Crystal & Symmetry & Theory & Energy of mixing from Au and Ag in the Fm-3m structure [meV/atom] \\
\hline
L12 AgAu3 & Pm-3m & MACE-MPA-0 (machine-learned potential) & -41.19 \\